{"compound": "gaseous [(InCl3)2]⁻", "system": "doublet, anion of: indium trichloride dimer", "method": "ωB97X-D3(BJ)", "d(In–In) [Å]": 3.820, "shortest indium–chlorine distance [Å]": 2.331}